1. BaRhZn2Ge (space group P4/mmm): DFT-r2SCAN formation energy -0.44 eV atom⁻¹
2. Ag1 Cu1 Pd1 (space group I4mm): DFT-r2SCAN formation energy -0.05 eV atom⁻¹
3. Bi1 O3 Sc1 (space group Pnma): DFT-r2SCAN formation energy -2.54 eV atom⁻¹
4. CsNaB2Cl8 (space group P-3): r2SCAN+rVV10 formation energy -1.57 eV atom⁻¹